First-principles data

tetragonal yttrium magnesium selenide (Y<sub>4</sub>MgSe<sub>5</sub>) (space group I4/m); r2SCAN; principal EFG component V<sub>zz</sub> at the Y site: 1.17 ×10²¹ V/m²; EFG asymmetry (Y): 0.08; principal EFG component V<sub>zz</sub> at the Mg site: 0.59 ×10²¹ V/m²; EFG asymmetry (Mg): 0.00; unsigned quadrupole coupling constant (QCC) of Mg: 2.84 MHz; highest pure quadrupole resonance frequency of magnesium: 0.851 MHz
tetragonal Mg<sub>3</sub>Rh<sub>2</sub>Pd intermetallic (space group P4/mmm); r2SCAN; principal EFG component V<sub>zz</sub> at the Rh site: 0.38 ×10²¹ V/m²; EFG asymmetry (Rh): 0.00; principal EFG component V<sub>zz</sub> at the Pd site: -3.52 ×10²¹ V/m²; EFG asymmetry (Pd): 0.00; unsigned quadrupole coupling constant (QCC) of Pd: 56.1 MHz; highest pure quadrupole resonance frequency of palladium: 16.8 MHz
rhombohedral rubidium yttrium sulfide (RbYS<sub>2</sub>) (space group R-3m); r²SCAN+rVV10; principal EFG component V<sub>zz</sub> at the S site: -0.135 ×10²¹ V/m²; EFG asymmetry (S): 0.00; unsigned quadrupole coupling constant (QCC) of S: 0.227 MHz; highest pure quadrupole resonance frequency of sulfur: 0.113 MHz
orthorhombic RhCuZn<sub>3</sub> intermetallic (space group Cmcm); r2SCAN; principal EFG component V<sub>zz</sub> at the Rh site: 3.72 ×10²¹ V/m²; EFG asymmetry (Rh): 0.09; principal EFG component V<sub>zz</sub> at the Cu site: 4.35 ×10²¹ V/m²; EFG asymmetry (Cu): 0.06; unsigned quadrupole coupling constant (QCC) of Cu: 23.2 MHz; highest pure quadrupole resonance frequency of copper: 11.6 MHz
tetragonal strontium nickel ruthenium boride (SrNiRuB<sub>2</sub>) (space group I-4m2); r2SCAN; principal EFG component V<sub>zz</sub> at the Sr site: -9.67 ×10²¹ V/m²; EFG asymmetry (Sr): 0.00; unsigned quadrupole coupling constant (QCC) of Sr: 71.3 MHz; highest pure quadrupole resonance frequency of strontium: 11.9 MHz; principal EFG component V<sub>zz</sub> at the Ni site: 1.79 ×10²¹ V/m²; EFG asymmetry (Ni): 0.00
monoclinic IrCuZn intermetallic (space group C2/m); r2SCAN; principal EFG component V<sub>zz</sub> at the Cu site: 1.61 ×10²¹ V/m²; EFG asymmetry (Cu): 0.68; unsigned quadrupole coupling constant (QCC) of Cu: 8.57 MHz; highest pure quadrupole resonance frequency of copper: 4.60 MHz; principal EFG component V<sub>zz</sub> at the Zn site: 4.33 ×10²¹ V/m²; EFG asymmetry (Zn): 0.92
Mg4Pd5Zn (space group P4/mmm); r2SCAN; principal EFG component V<sub>zz</sub> at the Zn site: -1.45 ×10²¹ V/m²; EFG asymmetry (Zn): 0.00; unsigned quadrupole coupling constant (QCC) of Zn: 4.28 MHz; highest pure quadrupole resonance frequency of zinc: 1.28 MHz
CsNa2Ge17 (space group Fd-3m); r2SCAN; principal EFG component V<sub>zz</sub> at the Cs site: 0.00 ×10²¹ V/m²; principal EFG component V<sub>zz</sub> at the Na site: -0.02 ×10²¹ V/m²
monoclinic LaCuTeS (space group P2<sub>1</sub>/c); r2SCAN; principal EFG component V<sub>zz</sub> at the La site: -9.04 ×10²¹ V/m²; EFG asymmetry (La): 0.41; unsigned quadrupole coupling constant (QCC) of La: 45.0 MHz; highest pure quadrupole resonance frequency of lanthanum: 9.48 MHz; principal EFG component V<sub>zz</sub> at the Cu site: -1.74 ×10²¹ V/m²; EFG asymmetry (Cu): 0.46
orthorhombic gold chromium tin selenide (AuCrSnSe<sub>3</sub>) (space group Cmcm); r2SCAN; principal EFG component V<sub>zz</sub> at the Cr site: 3.57 ×10²¹ V/m²; EFG asymmetry (Cr): 0.28; unsigned quadrupole coupling constant (QCC) of Cr: 13.0 MHz; highest pure quadrupole resonance frequency of chromium: 6.57 MHz; principal EFG component V<sub>zz</sub> at the Sn site: 13.5 ×10²¹ V/m²; EFG asymmetry (Sn): 0.84
rhombohedral sodium rhodium iridium selenide (Na<sub>4</sub>Rh<sub>3</sub>IrSe<sub>8</sub>) (space group R-3m); r2SCAN; principal EFG component V<sub>zz</sub> at the Rh site: 3.31 ×10²¹ V/m²; EFG asymmetry (Rh): 0.07
trigonal Ba<sub>2</sub>Sr<sub>3</sub>CaMg<sub>2</sub>Si<sub>4</sub>O<sub>16</sub> (space group P3m1); r2SCAN; principal EFG component V<sub>zz</sub> at the Ca site: -2.83 ×10²¹ V/m²; EFG asymmetry (Ca): 0.00; unsigned quadrupole coupling constant (QCC) of Ca: 2.79 MHz; highest pure quadrupole resonance frequency of calcium: 0.597 MHz